First-principles data

Compound, Space group, Case, Theory, Remark, Result
Sc3C2Sb, #194, "Hf substituting for Sc (3-fold site), 1 in 18", r2SCAN, "doubtful: the cells may differ in a second way, such as a distortion that only some of them made, so their differences needn't come from the stated change", substitution energy -1.36 eV
Ca2Ga2Al5, #123, -, PBEsol, -, average DOS within approximately ±0.4 eV of the Fermi level 0.333 states/eV per atom
Ge7Si9, Cm, "P substituting for Si (site 9 of 9), 1 in 27", r2SCAN, -, average distance from the impurity site to the 4 nearest atoms 2.384 Å; change in average atomic volume -0.421 %
Mg4ZnGa, -, "(110)-oriented slab, about 12 Å thick, with Si for the outermost Ga", r2SCAN-L, doubtful, workfunction 3.81 eV
GeSi15, #146, -, r2SCAN, -, a-axis lattice constant 9.429 Å; cell length c 11.54 Å
La2FeZnO6, #148, -, r2SCAN+rVV10, -, largest on-site spin moment 3.440 Bohr magnetons
scheelite LaNbO4, -, "Re substituting for Nb, 1 in 8", LDA, doubtful: it includes the strain energy of another functional's geometry, substitution energy 5.57 eV
PbFCl-type CeOCl, P4/nmm, -, r2SCAN, -, magnetic moment 0.33 μB/atom
Ba2TaRuO6, P4/mmm, "neutral C interstitial, 30-atom cell", HSE06, -, average DOS within approximately ±0.4 eV of the Fermi level 0.001 states/eV per atom; net spin magnetization integrated over the cell 1 Bohr magnetons; largest on-site spin moment 0.610 Bohr magnetons
Rh4Ni, #87, "(1 0 0) surface plane, 8.8 Å film", r2SCAN+rVV10, -, workfunction 4.76 eV
In2Ga3P4As, #44, "neutral P-site vacancy (site 2 of 4), 30-atom cell, from the pure elements", r2SCAN+SOC, doubtful: it includes the strain energy of another functional's geometry, defect formation enthalpy ΔHf 2.59 eV
Ir2ZnAl, #225, "(1 1 0) surface plane, 6.3 Å film", HISS+SOC, doubtful: it includes the strain energy of another functional's geometry, γ_surf 2.50 J m-2
Ti2Rh, I4/mmm, "Lu substituting for Rh, 1 in 9", HSE06, -, average DOS within approximately ±0.4 eV of the Fermi level 0.557 states/eV per atom
PdNiAuIn2, #156, -, PBEsol+DMFT, -, maximum long-time d-shell magnetic moment in the paramagnetic phase 0.069 Bohr magnetons; max. d-shell μ_inst 0.964 Bohr magnetons
Fe2Pt3, #43, "neutral antisite Fe on the Pt sublattice (site 1 of 2), 30-atom cell, Pt-rich", PBEsol, -, defect formation enthalpy ΔHf 0.59 eV
Cd5S4Te, #119, "Br substituting for Te, 1 in 5", r2SCAN, -, a-axis lattice constant 4.247 Å; cell length c 30.20 Å; average distance from the impurity site to the 4 nearest atoms 2.877 Å; change in average atomic volume 0.298 %
ScZr2Zn3, #123, "(1 0 1) surface plane, 12.4 Å film", r2SCAN, -, mean nearest-neighbour (NN) spacing 2.817 Å; slab thickness d between the centres of the outermost atoms 11.41 Å; minimum distance between any two atoms 2.747 Å
ScHfZr2, Pnma, "(001) surface, 19.2 Å film", PET-OMAD-S (machine-learned potential), -, γ_surf 1.78 J m-2
ZnSnO3, #160, "ultrathin sheet, 1 layer", optPBE-vdW, doubtful, workfunction 5.68 eV
Ba5Ca, Amm2, "(010) surface, 8.5 Å film", PBEsol, -, average DOS within approximately ±0.2 eV of the Fermi level 1.639 states/eV per atom
Li8Rh4AlGa3, P-43m, -, optB88-vdW, -, average DOS within approximately ±0.4 eV of the Fermi level 0.317 states/eV per atom
SrLa5In4, #123, "(1 1 0) surface plane, 11.0 Å film", PBEsol, -, average DOS within approximately ±0.2 eV of the Fermi level 1.180 states/eV per atom
Ag2CrBr6, #148, -, r2SCAN+rVV10, -, average DOS within approximately ±0.2 eV of the Fermi level 0.775 states/eV per atom; spin polarisation of the electronic states near the Fermi level 57.72 %; largest on-site spin moment 3.039 Bohr magnetons
ZrTiGeSi3, #20, "neutral Si-site vacancy (10-fold site), 36-atom cell", HSE06, -, average DOS within approximately ±0.4 eV of the Fermi level 0.323 states/eV per atom
CoPtNi2, #139, "(1 0 0) surface plane, 5.4 Å film", HSE06, -, calculated E_gap 0.00 eV
CaY2As2, #127, "(1 0 0) surface plane, 3.9 Å film", PBEsol, -, average DOS within approximately ±0.2 eV of the Fermi level 1.624 states/eV per atom
La2Rh4Ge3Si, #115, "Au substituting for Rh (site 1 of 3), 1 in 16", HSE06, -, average DOS within approximately ±0.4 eV of the Fermi level 0.478 states/eV per atom
Ni5As, #12, "(1 1 0) surface plane, 12.2 Å film", r2SCAN, -, γ_surf 1.72 J m-2
Ta3MoC4, Pm-3m, -, MS-B86bl, doubtful, "E_mix (ref. TaC and MoC, both Fm-3m) -5.345 meV per atom"
FeCo5, #123, -, MEAM (force field), -, volume per atom 11.2 A^3/atom
Ga7AlP4As4, #160, "neutral antisite Ga on the P sublattice (site 4 of 4), 48-atom cell", r2SCAN, -, average nearest-neighbor outward relaxation at the defect site 0.058 Å; displacement d_max of the most displaced host atom 0.079 Å
Ti8Ni2CuAg, I4/mmm, -, EAM (force field), -, volume per atom 16.2 A^3/atom